Computed values

At the PBE level, a (1 1 0) slab of L10 CoPt (9.5 Å film) shows a mean nearest-neighbour (NN) spacing of 2.608 Å, a slab thickness d between the centres of the outermost atoms of 7.582 Å and a shortest nearest-neighbor distance of 2.583 Å.